Simulation summary

Within r2SCAN+rVV10, a gain peak (mostly the antisymmetric C-H stretch of CH3 bonded to N; the higher in wavenumber of 2 such) in the infrared difference spectrum (after less before, reacting groups only, field normal to the surface, 20 cm-1 line width) of the step SiMe3(NMe2) → SiMe3* + NMe2* on bare α-quartz SiO2(0001) with a siloxane-bridged termination (in-plane cell area of 1.4 nm²) (remark: not checked against measurements; the product may have lower forms) is found to have a height-matched single-line IR intensity gained per simulation cell of 1.2 km/mol.